compound  space group  case  theory  result
hexagonal La2O3  P-3m1  N on O's site next to N on O's site, charge +4, at a 4-fold site of O, Ci but nearly C2h symmetry  RPBE at r²SCAN's lattice  bond length r(N–N) in the defect center 1.128 Å
hydroxyl-terminated α-Al2O3(0001) at a bridging OH coverage of 15.3 nm⁻²  -  N atom (in a molecule with no bond to the surface; bonded to N and C) of intact adsorbed benzotriazole, adsorbate coverage of 0.73 per nm²  r²SCAN+rVV10  N–N bond length 1.29 Å; N–C bond length 1.37 Å; height z (z = 0 at the top heavy atom of the adsorbate-free surface) 2.9 Å
GaN  -  Sc-for-Ga substitution paired with a N self-interstitial, net charge 0, C1 with pseudo-Cs symmetry  r²SCAN  bond length r(N–N) in the defect center 1.342 Å; total spin magnetic moment 1 Bohr magnetons